Simulation summary

Compound; Symmetry; Theory; Result
AmCsMo2O8; #49; r2SCAN; "electron effective mass along a 3.4 m_e; conduction-band effective mass along c 20 m_e"
C19H14N4OS; #2; r2SCAN+rVV10; "electron effective mass at 2° from the b axis 2.3 m_e; conduction-band effective mass at 6° from the normal to the (001) plane 26 m_e"
Ag2NpRb2Te4; #12; r2SCAN+rVV10; "effective mass mn* for electrons 7° away from the a axis 2.1 m_e; effective electron mass in the b direction 4.0 m_e; conduction-band effective mass at 7° from the normal to the (001) plane 9.6 m_e"
C2H3N; P21/c; r2SCAN+rVV10; "electron mass 6° off the c-axis 1.2 m_e; effective electron mass in the b direction 2.5 m_e; electron effective mass m* along a direction tilted 6° from the reciprocal axis a* 4.9 m_e"
CsF5Ti; #71; r2SCAN; "electron effective mass along a 1.8 m_e; effective electron mass in the b direction 32 m_e"
F6Na2RbTi; #58; r2SCAN+U; electron effective mass along a 31 m_e
ClDyMoO4; #12; r2SCAN; "effective mass mn* for electrons 26° away from the a axis 1.2 m_e; effective electron mass in the b direction 1.4 m_e; conduction-band effective mass at 26° from the normal to the (001) plane 2.1 m_e"
AgGaCr2O8·2H2O; P-1; r2SCAN; "electron m* at 15° relative to [1−10] 2.7 m_e; conduction-band effective mass at 18° from the normal to the (001) plane 4.3 m_e; electron m* at 9° relative to [110] 6.4 m_e"
Cs3K2O6Tc; #12; r2SCAN; "conduction-band effective mass at 12° from the normal to the (001) plane 1.2 m_e; effective mass mn* for electrons 12° away from the a axis 1.7 m_e; effective electron mass in the b direction 1.9 m_e"
O2SnSr; #59; r2SCAN+rVV10; "electron effective mass along a 0.28 m_e; effective electron mass in the b direction 2.0 m_e; conduction-band effective mass along c 8.0 m_e"
CaNb2O7Tl2; #12; r2SCAN+rVV10; "electron effective mass along a 0.38 m_e; effective electron mass in the b direction 0.43 m_e"
Ca2CuScO3Se; P4/nmm; r2SCAN; "mn* parallel to the (001) plane 0.32 m_e; conduction-band effective mass along c 0.49 m_e"
Li2CuN; Pnma; r2SCAN; "electron effective mass along a 0.22 m_e; conduction-band effective mass along c 0.29 m_e; effective electron mass in the b direction 0.41 m_e"
BaN6Pu2Sr3; #12; r2SCAN; "effective electron mass in the b direction 5.7 m_e; effective electron mass along c* 8.7 m_e; electron effective mass along a 45 m_e"
AgBr6LiPb2; #146; r2SCAN+rVV10; "mn* parallel to the (001) plane 1.4 m_e; conduction-band effective mass along c 1.6 m_e"
Mg4SeTe3; #115; r2SCAN+rVV10; "mn* parallel to the (001) plane 0.26 m_e; conduction-band effective mass along c 0.26 m_e"
C16H16BrF3O2; P21; r2SCAN+rVV10; effective electron mass in the b direction 5.7 m_e
CoCs2NaO4; #11; r2SCAN+U; "effective electron mass in the b direction 7.8 m_e; electron m* at 7° relative to [101] 10 m_e; electron m* at 10° relative to [10−1] 16 m_e"
C6H8Cl2O4Pb2; #14; r2SCAN+rVV10; "electron mass 4° off the c-axis 0.57 m_e; electron effective mass m* along a direction tilted 4° from the reciprocal axis a* 1.6 m_e; effective electron mass in the b direction 13 m_e"
O8PuSrV2; #119; r2SCAN; "mn* parallel to the (001) plane 11 m_e; conduction-band effective mass along c 17 m_e"
AlBaPrSe4; #11; r2SCAN+rVV10; "electron effective mass along [10−1] 0.48 m_e; effective electron mass in the b direction 0.55 m_e; electron m* at 15° relative to [101] 0.79 m_e"
Mn3O8Te; #12; r2SCAN+U+rVV10; "electron m* at 20° relative to [101] 0.67 m_e; effective electron mass in the b direction 1.9 m_e"
PmHICl; R3m; r2SCAN+rVV10; "mn* parallel to the (001) plane 1.8 m_e; conduction-band effective mass along c 1.4 m_e"
C8H8N2Na2O14U; #2; r2SCAN+U; electron effective mass along [1−10] 2.4 m_e
AlGa2InSe6; #15; r2SCAN+rVV10; "electron effective mass m* along a direction tilted 6° from the reciprocal axis a* 0.11 m_e; effective electron mass in the b direction 0.14 m_e; electron mass 6° off the c-axis 0.15 m_e"
Nb3Sb(PO4)6; Pc; r2SCAN; "conduction-band effective mass at 7° from the normal to the (001) plane 9.5 m_e; effective electron mass in the b direction 14 m_e; effective mass mn* for electrons 7° away from the a axis 15 m_e"
(NH4)2CuBr4·2H2O; #136; r2SCAN+rVV10; "mn* parallel to the (001) plane 41 m_e; conduction-band effective mass along c 25 m_e"
CaO7P2Pt; #74; r2SCAN; "electron effective mass along a 2.9 m_e; conduction-band effective mass along c 2.9 m_e; effective electron mass in the b direction 40 m_e"
Cd2Cs3KSn2; #6; r2SCAN; "effective electron mass in the b direction 0.51 m_e; electron m* at 11° relative to [10−1] 0.73 m_e; electron m* at 7° relative to [101] 2.0 m_e"
AgEuF6Rb2; #2; r2SCAN; "electron m* at 11° relative to [101] 8.0 m_e; electron m* at 22° relative to [11−1] 10 m_e; electron m* at 13° relative to [1−1−1] 12 m_e"
EuMoO4Cl; P-1; r2SCAN; "electron m* at 10° relative to [111] 13 m_e; electron m* at 4° relative to [01−1] 29 m_e; electron effective mass m* along a direction tilted 15° from the reciprocal axis a* 33 m_e"
KYBeF6; P21/m; r2SCAN; "effective electron mass in the b direction 0.77 m_e; electron m* at 2° relative to [101] 0.79 m_e; electron m* at 4° relative to [10−1] 1.0 m_e"